DFT results

According to r2SCAN+rVV10, C18H42N4O4 [P-1, No. 2] has a shear modulus of elasticity of 7.4 GPa, a Young's modulus (Y) of 19.5 GPa, a Poisson ratio of 0.32, a crystallographic density D_x of 1.24 g/cm^3, a bulk modulus B of 13.5 GPa and a universal anisotropy factor A_U of 6.7.
At the r2SCAN+rVV10 level, Ca6Se5 [C2/m, No. 12] shows an energy separation between the two highest valence bands of 2.59 eV.
At the r2SCAN+U level, AcMn2O6 [P-31m, No. 162] shows a closest Mn–O contact distance of 1.88 angstrom and a closest Ac–O contact distance of 2.50 angstrom.
According to r2SCAN+rVV10, SrLaSeS [R3m, No. 160] has a normalized first moment of the occupied S 3p projected density of states about E_F of -4.51 eV.
According to r2SCAN, YFe6Sn6 [Immm, No. 71] has a C44 of 51.9 GPa, a C55 of 66.6 GPa and a C66 of 51.4 GPa.
At the r2SCAN level, CaHf2TeO8 [Cmmm, No. 65] shows an electron DOS effective mass of 1.2 m0, an electron effective density of states (Nc) at 300 K of 3.3e+19 cm⁻³, an energy offset of the second conduction band from the first of 2.13 eV, a hole mass of 2.4 m0, a hole DOS effective mass of 2.3 m0 and a N_v at 300 K of 8.9e+19 cm⁻³.
According to r2SCAN, CaCu2GaAl [P4/nmm, No. 129] has a CIE 1976 lightness of 90, an a* coordinate in CIELAB color space of -2, a color parameter b* of 5 and a CIELAB chroma of 6.
At the r2SCAN+rVV10 shifted to the HSE06 gap level, PbGa2NpCl8 [P2/m, No. 10] shows a computed optical absorption onset relative to E_g of 0.01 eV, an energy at which direct absorption first reaches 10 per micrometre of 4.59 eV, a direct-transition absorption coefficient α(589 nm) of 3.8 per μm and an ideal solar conversion efficiency of a 0.5 micron thick PV cell without phonon-assisted absorption of 20.3 %.